First-principles data

r2SCAN+rVV10 run on Hf0.5Zr0.5O2 (polar orthorhombic Pca2₁) doped with Gd on 6.25% of the cation sublattice and charge-balanced by vacancies on 1.56% of O sites, (001) film at +2% biaxial strain, one quasi-random Hf15Zr15Gd2O63 cell finished: mean Bader charge of Gd = 2.20 e, mean Bader charge of Hf = 2.73 e, mean Bader charge of Zr = 2.69 e, mean Bader charge of O = -1.36 e
HSE06 on r2SCAN+rVV10 geometries run on a free-standing (010) film of 6 cation layers cut from monoclinic (P21/c) Hf0.5Zr0.5O2, Hf and Zr in alternate planes, with 2 × (O replaced by NH) on each face per 27 Å² cell (remark: not checked against measurements; sensitive to the arrangement of H; the k-mesh can miss a band edge) finished: ionisation energy (mean of both faces) = 6.25 eV, electron affinity (mean of both faces) = 1.40 eV, calculated band gap (counting any surface states) = 4.8 eV
r2SCAN+rVV10 on rev-vdW-DF2 geometries run on bare Cu(111), ordered monolayer of the phosphonic acid C6H7O3P (R-PO(OH)2 → RPO3* + H2, R = phenyl), 3.64 molecules per nm², 1 per cell (remark: this kind of calculation missed its lab check; such changes were mostly too negative) finished: change in work function on coating = -0.84 eV
ωB97X-D3(BJ) run on gaseous TaF3Cl⁺, singlet, cation of: chlorotrifluorotantalum finished: Hirshfeld charge on the Ta atom = 1.22 e, Hirshfeld charge on each F atom = -0.10 e, Hirshfeld charge on the Cl atom = 0.09 e
rev-vdW-DF2 run on solid Co(hmds)(tmeda)(C4H14NSi2) (C4H14NSi2 has SMILES C[SiH](C)[N-][SiH](C)C), molecular crystal, space group P21, 2 formula units per primitive cell finished: mean Co-N bond length = 2.064 Å, shortest intermolecular Si-H contact = 3.07 Å, shortest intermolecular C-H contact = 2.75 Å, shortest intermolecular H-H contact = 2.21 Å
HSE06 on r2SCAN geometries run on low-density amorphous InGaZnO4 (5.53 g/cm³), O atom (bonded to 2 In and 1 Zn; 3.09 Å from the defect) at an O vacancy (charge 0; the missing O was bonded to 3 In and 1 Zn; nearest metals In at 1.7 Å, Zn at 2.0 Å, In at 2.5 Å, In at 2.9 Å and In at 2.9 Å) (remark: such values missed their lab check; a learned potential made the glass) finished: quadrupole coupling C_Q of ¹⁷O = 6.03 MHz
scalar-relativistic ωB97M-V run on isolated system of one neutral nitrogen atom and one neutral cadmium atom, lowest electronic state found, relative to the separate atoms (remark: not checked against measurements) finished: interaction energy (1.6 Å apart) = 3.224 eV, interaction energy (1.8 Å apart) = 1.141 eV, interaction energy (2 Å apart) = 0.189 eV, interaction energy (2.2 Å apart) = -0.073 eV
HSE06 on r2SCAN geometries run on Ti2N (P42/mnm), Cu migration by the vacancy mechanism, on Ti's site, paired with a vacancy of Ti (remark: not checked against measurements; a hybrid on so coarse a k-mesh is unreliable in a metal; activation energies built on it missed their lab check) finished: migration barrier (in all three dimensions) = 2.44 eV